First-principles data

1. MoReP₂Br₂ (space group P6̄m2, hexagonal): DFT-LDA (remark: doubtful: it includes the strain energy of another functional's geometry) formation energy -0.20 eV per atom
2. CsKH6PbO6 (space group R3): SevenNet-0 (machine-learned potential) formation energy -1.20 eV per atom
3. zinc-blende SnC: DFT-LDA formation energy 0.82 eV per atom
4. InGaNSb (space group R3m, rhombohedral): GGA-PBEsol formation energy 0.11 eV per atom
5. Ta₂Nb₃C₅ (space group P6̄m2, hexagonal): PET-OMat-S (machine-learned potential) formation energy -0.18 eV per atom
6. Na₃VO₄ (space group I4̄2m, tetragonal): DFT-LDA formation energy -2.45 eV per atom [expt.: Na3VO4 (phase not stated): formation enthalpy -420 kcal/mol (298 K)]
7. EuPdIn (space group Pnma, orthorhombic): PBE+U formation energy -0.68 eV per atom
8. KScSn₂O₆ (space group P4/mmm, tetragonal): GGA-PBEsol formation energy -1.94 eV per atom